DFT results

- Pr3IrO7 (Cmcm): DFT-r2SCAN mean Bader charge on praseodymium atoms 2.22 e, mean Bader charge on iridium atoms 2.02 e, mean Bader charge on oxygen atoms -1.24 e
- PtMn3Ti4 (Pmmm): DFT-r2SCAN mean Bader charge on titanium atoms 1.25 e, mean Bader charge on manganese atoms -1.02 e, mean Bader charge on platinum atoms -1.95 e
- CuNi3 (Pnma): DFT-r2SCAN mean Bader charge on nickel atoms -0.01 e, mean Bader charge on copper atoms 0.04 e
- La3In2Al2 (C2/m): DFT-r2SCAN mean Bader charge on lanthanum atoms 1.30 e, mean Bader charge on indium atoms -1.32 e, mean Bader charge on aluminum atoms -0.63 e
- Mg5Au4Zn (P4/mmm): DFT-r2SCAN mean Bader charge on magnesium atoms 1.61 e, mean Bader charge on gold atoms -1.70 e, mean Bader charge on zinc atoms -1.25 e
- NbCr2Sr3O9 (P-3m1): r2SCAN+U mean Bader charge on strontium atoms 1.63 e, mean Bader charge on chromium atoms 2.00 e, mean Bader charge on niobium atoms 2.81 e, mean Bader charge on oxygen atoms -1.30 e
- CuSn2TeS3 (R-3m): r2SCAN+rVV10 mean Bader charge on copper atoms 0.53 e, mean Bader charge on tin atoms 1.33 e, mean Bader charge on tellurium atoms -0.46 e, mean Bader charge on sulfur atoms -0.91 e
- HgRb2TeO4 (I-4): r2SCAN+rVV10 mean Bader charge on rubidium atoms 0.87 e, mean Bader charge on mercury atoms 0.03 e, mean Bader charge on tellurium atoms 3.10 e, mean Bader charge on oxygen atoms -1.22 e
- PtGd2SrO5 (P4/mbm): DFT-r2SCAN mean Bader charge on strontium atoms 1.62 e, mean Bader charge on gadolinium atoms 2.10 e, mean Bader charge on platinum atoms 0.69 e, mean Bader charge on oxygen atoms -1.30 e
- Pb2SnS3 (Imm2): r2SCAN+rVV10 mean Bader charge on lead atoms 1.04 e, mean Bader charge on tin atoms 1.06 e, mean Bader charge on sulfur atoms -1.05 e
- Tl3PbNi2F9 (P-3m1): r2SCAN+U mean Bader charge on thallium atoms 0.88 e, mean Bader charge on lead atoms 1.60 e, mean Bader charge on nickel atoms 1.49 e, mean Bader charge on fluorine atoms -0.80 e
- MnPdTiSe4 (Cm): DFT-r2SCAN mean Bader charge on manganese atoms 1.13 e, mean Bader charge on palladium atoms 0.19 e, mean Bader charge on titanium atoms 1.67 e, mean Bader charge on selenium atoms -0.75 e
- ThAgRbCl6 (P-31c): r2SCAN+rVV10 mean Bader charge on rubidium atoms 0.89 e, mean Bader charge on silver atoms 0.63 e, mean Bader charge on thorium atoms 2.63 e, mean Bader charge on chlorine atoms -0.69 e
- Cu4Pt4Pd (I4/mmm): DFT-r2SCAN mean Bader charge on palladium atoms 0.00 e, mean Bader charge on platinum atoms -0.32 e, mean Bader charge on copper atoms 0.31 e
- Zr2AlC (R-3m): DFT-r2SCAN mean Bader charge on zirconium atoms 1.58 e, mean Bader charge on aluminum atoms -0.99 e, mean Bader charge on carbon atoms -2.17 e
- In2Mg5Ba (Immm): DFT-r2SCAN mean Bader charge on barium atoms 1.19 e, mean Bader charge on magnesium atoms 1.01 e, mean Bader charge on indium atoms -3.11 e